SSiY₂ [P4/mmm] (in the unit cell of Y₂SiSe) was studied in r²SCAN (remark: without LO-TO splitting), where its highest phonon wavenumber at q = 0 (without LO–TO splitting) equals 283 cm^-1.
CoHfNiSi₃ [R3m] (under biaxial strain of +1% in the (0001) plane) was studied in r²SCAN, where its lattice parameter along the a axis equals 3.903 angstrom, its lattice parameter c equals 19.91 angstrom, its theoretical density equals 7.215 g/cm^3, its average distance from each atom to its closest neighbor equals 2.352 angstrom, its shortest Co–neighbor distance in the first coordination shell equals 2.332 angstrom and its longest center-to-vertex distance in the Co coordination polyhedron equals 2.538 angstrom.
La2Se2HF [P-6m2] was studied in LDA, where its electron effective mass equals 0.39 m0.
AlCa₃N₃ [P4/mmm] (uniaxial strain ∥ [001]: +2%, transverse dimensions constant) was studied in HSE06 (remark: without LO-TO splitting), where its highest phonon wavenumber at q = 0 (without LO–TO splitting) equals 991 cm^-1.
Within PBEsol, MgCd3Se4 [Cm] is found to have a Hill-averaged shear modulus G_H of 14.66 GPa, an E_VRH of 40.13 GPa, a highest phonon frequency at q = 0 for the cell used in the calculation of 277.3 cm^-1, a mixing enthalpy with respect to P63mc CdSe and P63mc MgSe of 2.619 meV/atom, a VRH Poisson's ratio of 0.368 and a polycrystalline longitudinal sound velocity of 3.726 km s⁻¹.
AlIn₂N₄Sc [Amm2] (at 10 GPa) was studied in r²SCAN, where its longest center-to-vertex distance in the Al coordination polyhedron equals 1.942 angstrom and its ΔV/V_0 equals -5.618 %.
orthorhombic Br₃CsPb (under uniaxial strain of -0.8% in the [010] direction) was studied in PBEsol, where its calculated energy gap equals 2.79 eV.
Within r²SCAN, HfNNb₂ [P4/nmm] (under biaxial strain of +3% in the (001) plane) is found to have a strain energy of 22.67 meV/atom and an average in-plane normal stress (+ tensile, − compressive) of 7.522 GPa.
GeSi₃WZr [P4mm] was studied in r²SCAN, where its theoretical density equals 7.826 g/cm^3, its average distance from each atom to its closest neighbor equals 2.650 angstrom, its lattice parameter along the a axis equals 3.271 angstrom, its lattice parameter c equals 8.566 angstrom and its mean Zr-site bond distance (CN = 10) equals 2.866 angstrom.
Within r²SCAN, AlCu₂Ta [P4/mmm] is found to have a theoretical density of 10.12 g/cm^3, an average distance from each atom to its closest neighbor of 2.574 angstrom, a lattice parameter along the a axis of 2.869 angstrom, a lattice parameter c of 6.676 angstrom and a mean Cu-site bond distance (CN = 13) of 2.731 angstrom.
Within HSE06, CInNb₂ [R3m] (remark: without LO-TO splitting) is found to have a highest phonon wavenumber at q = 0 (without LO–TO splitting) of 645 cm^-1.
BeH₂ [I4̄2d] was studied in HSE06, where its formation energy equals -0.08 eV/atom. Experiment gives BeH2 (phase not stated) a formation enthalpy of -4.6 kcal/mol (298.15 K).
Within r²SCAN, TiNbAu [P4/nmm] is found to have an average DOS within approximately ±0.2 eV of the Fermi level of 0.866 states/eV per atom.
Within TM, GaGe₂Zr [I4/mmm] is found to have a formation energy of -0.44 eV/atom.
Hg₃Se₄Zn [Amm2] was studied in r²SCAN, where its volume equals 29.2 A^3/atom.
RbK2InCl4 [P2/m] (+1.5% biaxial strain in the (001) plane) was studied in HSE06+BSE, where its binding energy of the first direct exciton equals 1.011 eV, its lowest bright exciton energy equals 3.384 eV and its refractive index at 589 nm including excitonic effects equals 1.988.
Within PET-OMat-S (machine-learned potential), GeIn₂STe₂ [P3m1] is found to have a C44 of 14.44 GPa, a VRH Poisson's ratio of 0.314, a polycrystalline longitudinal sound velocity of 3.062 km s⁻¹, a transverse sound velocity v_t of the polycrystalline aggregate of 1.595 km s⁻¹ and a Debye temperature Θ_D from the average sound velocity of 176.4 K.
Within PBEsol, ClI₃MgRb₂ [Immm] is found to have an electron effective mass of 0.39 m0.
Within PBEsol, AgCl₅Li₄ [R3̄m] is found to have an electron effective mass of 0.65 m0.
Within r²SCAN, F₆LiRbTe [P312] (remark: without LO-TO splitting) is found to have a highest phonon wavenumber at q = 0 (without LO–TO splitting) of 514 cm^-1.
Within PBEsol, KS₃Tl [Cmc2₁] (sheared by +3.38% between the [001] and [010] axes) is found to have a lowest ω_opt(Γ) (< 0 if imaginary) of 19.85 cm^-1.
Within LDA, AlAuTi [F4̄3m] is found to have a formation energy of -0.49 eV/atom.
Within PBEsol+SOC, Sr2Ag2NiO2Se2 [I4/mmm] is found to have an average DOS within approximately ±0.2 eV of the Fermi level of 0.489 states/eV per atom, a largest local magnetic moment (spin contribution) of 0.536 μB and a maximum on-site orbital magnetic moment (absolute value) of 0.097 μB.
SO2 [P212121] was studied in SCAN+rVV10, where its calculated minimum direct band gap equals 3.155 eV.